DFT results

Q: What does r²SCAN on r²SCAN+rVV10 geometries give for an O atom (bonded to Ru, and to Hf of the surface) of intact adsorbed RuO4 on HfO₂(-111) (monoclinic, hydroxylated, 2.3 terminal OH + 2.3 bridging OH + 2.3 H₂O per nm²) (adsorbate coverage of 0.76 per nm²) (remark: a bond of the surface opens; less sure, as electrons probably drifted into a level that the hole pulls down)?
A: The Bader charge of O (with the core hole, counting its charge) is -0.61 e and the adsorbate's gain of Bader electrons with the core hole (which overstates the charge transfer) is 0.50.

Q: What does r²SCAN give for a defect pair of a Si dopant on a La site and a Si dopant on a La site in hexagonal lanthanum oxide (charge state 0)?
A: The Bader charge of O (one atom 1.5 Å from the defect's centre) is -1.52 e, the Bader charge of O (one atom 2.0 Å from the defect's centre) is -1.54 e, the Bader charge of O (mean over 2 atoms 2.3 Å from the defect's centre) is -1.54 e, the Bader charge of O (mean over 2 atoms 3.2 Å from the defect's centre) is -1.56 e, the Bader charge of La (mean over 2 atoms 3.4 Å from the defect's centre) is 2.10 e and the Bader charge of O (one atom 3.5 Å from the defect's centre) is -1.39 e.